Simulation summary

r2SCAN+rVV10 predicts that Sr3In2Bi4 [Pnnm] has a principal EFG component V_zz at the In site of -5.06 ×10²¹ V/m², a η of the EFG at In of 0.58, an In quadrupolar coupling constant C_Q (absolute value) of 94.5 MHz and a highest-frequency In NQR line of 15.3 MHz.
r2SCAN+U gives Co2Mn3O24P6Sn [P1] a principal EFG component V_zz at the Sn site of -2.90 ×10²¹ V/m² and a η of the EFG at Sn of 0.89.
r2SCAN+U predicts that Ag3CoF6 [P21/c] has a principal EFG component V_zz at the Co site of 19.4 ×10²¹ V/m², a η of the EFG at Co of 0.05, a Co quadrupolar coupling constant C_Q (absolute value) of 197 MHz and a highest-frequency Co NQR line of 42.2 MHz.
r2SCAN+U gives Ni2O10P2U [C2/m] a principal EFG component V_zz at the Ni site of 5.69 ×10²¹ V/m², a η of the EFG at Ni of 0.28, a Ni quadrupolar coupling constant C_Q (absolute value) of 22.3 MHz, a highest-frequency Ni NQR line of 11.3 MHz, a principal EFG component V_zz at the P site of -0.93 ×10²¹ V/m² and a η of the EFG at P of 0.36.
DFT-r2SCAN gives LiCeOTe [P4/nmm] a principal EFG component V_zz at the Li site of -0.043 ×10²¹ V/m², a η of the EFG at Li of 0.05, a Li quadrupolar coupling constant C_Q (absolute value) of 0.042 MHz, a highest-frequency Li NQR line of 0.021 MHz, a principal EFG component V_zz at the O site of -0.31 ×10²¹ V/m² and a η of the EFG at O of 0.74.
r2SCAN+rVV10 gives Ag2GeTe4Tl2 [Fmm2] a principal EFG component V_zz at the Tl site of -5.90 ×10²¹ V/m², a η of the EFG at Tl of 0.79, a principal EFG component V_zz at the Ag site of -3.01 ×10²¹ V/m², a η of the EFG at Ag of 0.27, a principal EFG component V_zz at the Ge site of -1.10 ×10²¹ V/m² and a η of the EFG at Ge of 0.77.
DFT-r2SCAN predicts that As2Pd8Sn [C2/m] has a principal EFG component V_zz at the Sn site of 9.00 ×10²¹ V/m², a η of the EFG at Sn of 0.16, a principal EFG component V_zz at the As site of -4.46 ×10²¹ V/m², a η of the EFG at As of 0.53, an As quadrupolar coupling constant C_Q (absolute value) of 33.5 MHz and a highest-frequency As NQR line of 17.5 MHz.
r2SCAN+rVV10 gives C8H7BF4O2Si [P-1] a principal EFG component V_zz at the Si site of 6.80 ×10²¹ V/m², a η of the EFG at Si of 0.40, a principal EFG component V_zz at the B site of 2.88 ×10²¹ V/m², a η of the EFG at B of 0.42, a B quadrupolar coupling constant C_Q (absolute value) of 2.82 MHz and a highest-frequency B NQR line of 1.45 MHz.
r2SCAN+rVV10 gives Y2MgTe3 [R-3c] a principal EFG component V_zz at the Te site of 7.87 ×10²¹ V/m² and a η of the EFG at Te of 0.83.
r2SCAN+rVV10 gives Y4Sb3Se [Cmmm] a principal EFG component V_zz at the Se site of 2.05 ×10²¹ V/m² and a η of the EFG at Se of 0.06.
DFT-r2SCAN gives CuFe4Nb [F-43m] a principal EFG component V_zz at the Nb site of 0.00 ×10²¹ V/m², a principal EFG component V_zz at the Fe site of -7.27 ×10²¹ V/m², a η of the EFG at Fe of 0.00 and a principal EFG component V_zz at the Cu site of 0.00 ×10²¹ V/m².
r2SCAN+rVV10 gives La6ScTe8 [R-3] a principal EFG component V_zz at the La site of -4.02 ×10²¹ V/m², a η of the EFG at La of 0.36, a La quadrupolar coupling constant C_Q (absolute value) of 20.0 MHz, a highest-frequency La NQR line of 4.24 MHz, a principal EFG component V_zz at the Sc site of 1.53 ×10²¹ V/m² and a η of the EFG at Sc of 0.00.
r2SCAN+rVV10 gives PaRb2S6Sc2 [C2/m] a principal EFG component V_zz at the Rb site of -6.60 ×10²¹ V/m², a η of the EFG at Rb of 0.02, a Rb quadrupolar coupling constant C_Q (absolute value) of 21.3 MHz, a highest-frequency Rb NQR line of 10.7 MHz, a principal EFG component V_zz at the Sc site of 0.55 ×10²¹ V/m² and a η of the EFG at Sc of 0.20.
r2SCAN+rVV10 gives CdNa2S2Se2Sn [C2] a principal EFG component V_zz at the S site of 10.4 ×10²¹ V/m², a η of the EFG at S of 0.64, a S quadrupolar coupling constant C_Q (absolute value) of 17.4 MHz and a highest-frequency S NQR line of 9.30 MHz.
r2SCAN+U predicts that BaC2CoO6 [P-1] has a principal EFG component V_zz at the Ba site of 0.87 ×10²¹ V/m², a η of the EFG at Ba of 0.50, a Ba quadrupolar coupling constant C_Q (absolute value) of 4.97 MHz, a highest-frequency Ba NQR line of 2.58 MHz, a principal EFG component V_zz at the Co site of 8.90 ×10²¹ V/m² and a η of the EFG at Co of 0.44.
DFT-r2SCAN predicts that Ag5In2Mg2 [Amm2] has a principal EFG component V_zz at the Mg site of 0.59 ×10²¹ V/m², a η of the EFG at Mg of 0.01, a Mg quadrupolar coupling constant C_Q (absolute value) of 2.86 MHz and a highest-frequency Mg NQR line of 0.858 MHz.
DFT-r2SCAN gives AsMgPt5 [P4/mmm] a principal EFG component V_zz at the Mg site of -0.06 ×10²¹ V/m², a η of the EFG at Mg of 0.00, a Mg quadrupolar coupling constant C_Q (absolute value) of 0.266 MHz, a highest-frequency Mg NQR line of 0.080 MHz, a principal EFG component V_zz at the As site of 4.11 ×10²¹ V/m² and a η of the EFG at As of 0.00.
DFT-r2SCAN gives HfZrCo2 [Cmcm] a principal EFG component V_zz at the Hf site of -0.55 ×10²¹ V/m², a η of the EFG at Hf of 0.29, a Hf quadrupolar coupling constant C_Q (absolute value) of 45.0 MHz, a highest-frequency Hf NQR line of 9.56 MHz, a principal EFG component V_zz at the Zr site of 0.24 ×10²¹ V/m² and a η of the EFG at Zr of 0.71.
DFT-r2SCAN gives Al5La5Sn [P-6m2] a principal EFG component V_zz at the Sn site of 3.11 ×10²¹ V/m² and a η of the EFG at Sn of 0.00.
DFT-r2SCAN gives AlAuHo [Pnma] a principal EFG component V_zz at the Al site of 1.74 ×10²¹ V/m², a η of the EFG at Al of 0.23, an Al quadrupolar coupling constant C_Q (absolute value) of 6.15 MHz and a highest-frequency Al NQR line of 1.83 MHz.
r2SCAN+U+rVV10 gives Br8CsMn2Sr [P-3] a principal EFG component V_zz at the Cs site of 0.77 ×10²¹ V/m², a η of the EFG at Cs of 0.00, a Cs quadrupolar coupling constant C_Q (absolute value) of 0.064 MHz, a highest-frequency Cs NQR line of 0.014 MHz, a principal EFG component V_zz at the Sr site of -2.32 ×10²¹ V/m² and a η of the EFG at Sr of 0.00.
DFT-r2SCAN predicts that B3Mn8Sn2 [Pmmn] has a principal EFG component V_zz at the Sn site of 15.0 ×10²¹ V/m² and a η of the EFG at Sn of 0.37.
DFT-r2SCAN gives HoO6RhSr3 [R-3c] a principal EFG component V_zz at the Sr site of 4.43 ×10²¹ V/m², a η of the EFG at Sr of 0.37, a Sr quadrupolar coupling constant C_Q (absolute value) of 32.7 MHz, a highest-frequency Sr NQR line of 5.38 MHz, a principal EFG component V_zz at the Rh site of 3.11 ×10²¹ V/m² and a η of the EFG at Rh of 0.00.
DFT-r2SCAN predicts that Ag2Sn2Sr3 [Pbcm] has a principal EFG component V_zz at the Ag site of 18.3 ×10²¹ V/m² and a η of the EFG at Ag of 0.13.